First-principles data

| Crystal | System | Method | Remark | Result |
|---|---|---|---|---|
| low-density amorphous InGaZnO4 (4.75 g/cm³) | In atom (bonded to 5 O; 3.84 Å from the defect) at an O vacancy (charge 0; the missing O was bonded to 2 In and 1 Ga; nearest metals Ga at 1.9 Å, In at 1.9 Å, In at 2.4 Å, Zn at 3.3 Å and Zn at 3.4 Å) | r²SCAN | such values missed their lab check, which had only other elements; a learned potential made the glass; the structure isn't a minimum in HSE06; the sign means little, as η is near 1 | C_Q(¹¹⁵In) 255 MHz; η (EFG) 0.92 |
| amorphous InGaZnO_x (In/Ga/Zn molar ratio 4/2/3) | In atom (bonded to 5 O; 2.52 Å from the defect) at an O vacancy holding two H (charge +2; as one H on metal and a hydroxyl; the missing O was bonded to 1 In, 1 Ga and 2 Zn; nearest metals Ga at 1.8 Å, Zn at 2.1 Å, In at 2.5 Å, Zn at 2.9 Å and Zn at 3.5 Å) | HSE06 on r2SCAN geometries | such values missed their lab check, which had only other elements; a learned potential made the glass | C_Q(¹¹⁵In) 246 MHz |
| amorphous InGaZnO_x (In/Ga/Zn molar ratio 10/1/1) | In atom (with a share of the trapped electrons; neighbours O at 2.17, 2.19, 2.20 and 2.39 Å; nearest metal In at 2.97 Å; 1.95 Å from the defect) at an O vacancy holding one H (charge -1; as H on metal; the missing O was bonded to 3 In and 1 Zn; nearest metals In at 1.7 Å, In at 2.0 Å, In at 2.3 Å, In at 3.5 Å and In at 3.9 Å) | LAK on r2SCAN geometries | such values missed their lab check, which had only other elements; a learned potential made the glass; it may ionize in a larger cell; metals trap two of the electrons, and in HSE06 such forms are almost never as stable as charge +1 | C_Q(¹¹⁵In) -245 MHz; η (EFG) 0.69 |
| amorphous In2O3 (a-In2O3) | In atom (bonded to 5 O; to 6 O without the defect; 2.54 Å from the defect) at an O vacancy (charge +2; the missing O was bonded to 4 In; nearest metals In at 2.3 Å, In at 2.5 Å, In at 2.5 Å, In at 2.6 Å and In at 3.1 Å) | HSE06 on r2SCAN geometries | such values missed their lab check, which had only other elements; a learned potential made the glass | C_Q(¹¹⁵In) 221 MHz |
| amorphous indium gallium oxide with an atomic In:Ga ratio of 3:1 | In atom (bonded to 6 O; 2.93 Å from the defect) at interstitial H (charge -1; as a hydroxyl; nearest metals In at 2.7 Å, In at 2.7 Å, In at 2.7 Å, In at 2.8 Å and In at 2.9 Å) | LAK on r2SCAN geometries | such values missed their lab check, which had only other elements; a learned potential made the glass; it may ionize in a larger cell; metals trap two of the electrons, and in HSE06 such forms are almost never as stable as charge +1 | C_Q(¹¹⁵In) -203 MHz |
| amorphous InGaZnO_x (In/Ga/Zn molar ratio 2/1/2) | In atom (bonded to 5 O; 3.08 Å from the defect) at interstitial H (charge -1; as a hydroxyl; nearest metals Zn at 2.5 Å, In at 2.7 Å, Ga at 2.7 Å, Ga at 2.9 Å and Ga at 3.0 Å) | r²SCAN | such values missed their lab check, which had only other elements; a learned potential made the glass; it may ionize in a larger cell; metals trap two of the electrons, and in HSE06 such forms are almost never as stable as charge +1; includes a lasting rearrangement of the glass | C_Q(¹¹⁵In) 226 MHz; η (EFG) 0.40 |
| amorphous In-Ga-Zn oxide (In:Ga:Zn = 3:1:1) | In atom (bonded to 6 O; 3.23 Å from the defect) at interstitial H (charge -1; as H on metal; nearest metals In at 1.9 Å, In at 2.0 Å, In at 2.7 Å, Zn at 2.9 Å and In at 3.2 Å) | r²SCAN | such values missed their lab check, which had only other elements; a learned potential made the glass; usually not the lowest form at this charge; includes a lasting rearrangement of the glass | C_Q(¹¹⁵In) 327 MHz; η (EFG) 0.45 |
| amorphous indium zinc oxide with an atomic In:Zn ratio of 1:1 | In atom (bonded to 6 O; 2.68 Å from the defect) at interstitial H (charge -1; as a hydroxyl; nearest metals Zn at 2.2 Å, Zn at 2.4 Å, In at 2.6 Å, In at 2.6 Å and In at 2.7 Å) | HSE06 on r2SCAN geometries | such values missed their lab check, which had only other elements; a learned potential made the glass; metals trap two of the electrons, and in HSE06 such forms are almost never as stable as charge +1; includes a lasting rearrangement of the glass | C_Q(¹¹⁵In) 231 MHz |
| amorphous indium gallium oxide with an atomic In:Ga ratio of 1:1 | In atom (bonded to 6 O at 2.03 to 2.36 Å), defect-free, quenched sample 2 | HSE06 on r2SCAN geometries | such values missed their lab check, which had only other elements; a learned potential made the glass; the sign means little, as η is near 1 | C_Q(¹¹⁵In) -270 MHz |
| amorphous In-Zn oxide (In:Zn = 2:1) | In atom (bonded to 6 O at 2.11 to 2.40 Å), defect-free, quenched sample 2 | LAK on r2SCAN geometries | such values missed their lab check, which had only other elements; a learned potential made the glass | C_Q(¹¹⁵In) -183 MHz |
| amorphous In-Zn oxide (In:Zn = 1:2) | In atom (neighbours O at 2.14, 2.17, 2.19, 2.24, 2.25 and 2.36 Å; nearest metal In at 3.13 Å; 2.77 Å from the defect) at interstitial H (charge +1; as a hydroxyl; nearest metals Zn at 2.3 Å, Zn at 2.4 Å, In at 2.4 Å, Zn at 2.4 Å and In at 2.8 Å) | r²SCAN | such values missed their lab check, which had only other elements; a learned potential made the glass; the sign means little, as η is near 1 | C_Q(¹¹⁵In) 159 MHz; η (EFG) 0.93 |
| amorphous InGaZnO_x (In/Ga/Zn molar ratio 1/3/2) | In atom (neighbours O at 2.08, 2.12, 2.13, 2.16 and 2.28 Å; nearest metal Ga at 3.09 Å; 2.58 Å from the defect) at interstitial H (charge +1; as a hydroxyl; nearest metals Ga at 2.4 Å, Zn at 2.6 Å, In at 2.6 Å, Ga at 2.7 Å and Zn at 2.9 Å) | HSE06 on r2SCAN geometries | such values missed their lab check, which had only other elements; a learned potential made the glass | C_Q(¹¹⁵In) 303 MHz; η (EFG) 0.12 |
| amorphous In-Ga-Zn oxide (In:Ga:Zn = 5:1:6) | In atom (neighbours O at 2.03, 2.09, 2.10, 2.16 and 2.37 Å; nearest metal In at 3.09 Å; 2.66 Å from the defect) at interstitial H (charge +1; as a hydroxyl; nearest metals In at 2.6 Å, In at 2.6 Å, In at 2.7 Å, In at 2.8 Å and Zn at 3.5 Å) | r²SCAN | such values missed their lab check, which had only other elements; a learned potential made the glass; includes a lasting rearrangement of the glass | C_Q(¹¹⁵In) -268 MHz; η (EFG) 0.49 |
| amorphous InGaZnO_x (In/Ga/Zn molar ratio 5/1/3) | In atom (bonded to 6 O at 2.10 to 2.30 Å), defect-free, quenched sample 3 | HSE06 on r2SCAN geometries | such values missed their lab check, which had only other elements; a learned potential made the glass | C_Q(¹¹⁵In) 219 MHz |
| amorphous InGaZnO_x (In/Ga/Zn molar ratio 3/1/2) | In atom (with a share of the trapped electrons; neighbours O at 2.05, 2.08, 2.27, 2.33 and 2.59 Å; nearest metal In at 2.82 Å; 3.59 Å from the defect) at interstitial H (charge -1; as a hydroxyl; nearest metals Zn at 2.2 Å, In at 2.5 Å, In at 2.7 Å, Ga at 3.3 Å and Ga at 3.3 Å) | r²SCAN | such values missed their lab check, which had only other elements; a learned potential made the glass; the structure isn't a minimum in HSE06; it may ionize in a larger cell; metals trap two of the electrons, and in HSE06 such forms are almost never as stable as charge +1; includes a lasting rearrangement of the glass | C_Q(¹¹⁵In) 240 MHz; η (EFG) 0.75 |
| amorphous InGaZnO_x (In/Ga/Zn molar ratio 4/1/1) | In atom (bonded to 6 O; to 5 O without the defect; 3.14 Å from the defect) at interstitial H (charge -1; as a hydroxyl; nearest metals Ga at 2.5 Å, In at 2.6 Å, In at 2.7 Å, Ga at 2.8 Å and In at 3.1 Å) | HSE06 on r2SCAN geometries | such values missed their lab check, which had only other elements; a learned potential made the glass; metals trap two of the electrons, and in HSE06 such forms are almost never as stable as charge +1; includes a lasting rearrangement of the glass; the sign means little, as η is near 1 | C_Q(¹¹⁵In) -176 MHz |
| amorphous InGaZnO_x (In/Ga/Zn molar ratio 2/1/1) | In atom (with a share of the trapped electrons; neighbours O at 2.10, 2.15, 2.15 and 2.18 Å; nearest metal In at 2.91 Å; 1.9 Å from the defect) at an O vacancy (charge 0; the missing O was bonded to 4 In; nearest metals In at 1.9 Å, In at 2.2 Å, In at 2.6 Å, In at 2.7 Å and Zn at 3.2 Å) | r²SCAN | such values missed their lab check, which had only other elements; a learned potential made the glass | C_Q(¹¹⁵In) -193 MHz; η (EFG) 0.32 |
| amorphous InGaZnO_x (In/Ga/Zn molar ratio 1/1/2) | In atom (bonded to 6 O; 3.06 Å from the defect) at an O vacancy holding two H (charge 0; as two H on metals; the missing O was bonded to 2 In and 2 Zn; nearest metals Zn at 1.8 Å, In at 2.2 Å, In at 2.4 Å, Zn at 3.0 Å and Ga at 3.4 Å) | LAK on r2SCAN geometries | such values missed their lab check, which had only other elements; a learned potential made the glass | C_Q(¹¹⁵In) 331 MHz |